{"formula": "Pt3Mg2Sc", "sg": "P4/mmm, #123", "xc": "r2SCAN", "imaginary part of the interband dielectric function at 3 eV": 7.3, "imaginary part of the interband dielectric function at 5 eV": 9.5}
{"formula": "Au6CuPd", "sg": "P4/mmm, #123", "xc": "r2SCAN", "N(E_F) with SOC [per eV per atom]": 0.29}